DFT results

monoclinic SnGe3Se3Te (space group Pm) (ε_[010] = +0.75%, uniaxial) was studied in HSE06@PBE, where its computed bandgap energy equals 0.91 eV.
Within hybrid DFT (HSE06), cubic NaBaCeAsO6 (space group F-43m) (-4.5% biaxial strain in (001), no Poisson relaxation) is found to have a computed bandgap energy of 4.35 eV.